Formula; System; Method; Remark; Shortest bond from adsorbate C to surface Ti [Å]; Shortest bond from adsorbate O to surface Ti [Å]; Largest change in C-O bond length on adsorption [Å]; Largest change in C-C bond length on adsorption [Å]; Largest change in O-H bond length on adsorption [Å]
trifluoroacetylacetone (enol) adsorbed on bare TiN(100); non-dissociative adsorption, θ = 0.86 nm⁻²; r²SCAN+rVV10; at best metastable, as a reacted form is lower in r2SCAN+rVV10; 2.30; 1.99; 0.168; 0.121; -0.046